Calculated properties

Calculations on the Ir/Co$_4$/Cu$_1$/Ag$_1$ stack under −1.5% strain with DFT-PBEsol yield a stored elastic energy (magnetic layer + capping layer) of 2.46 J/m^2.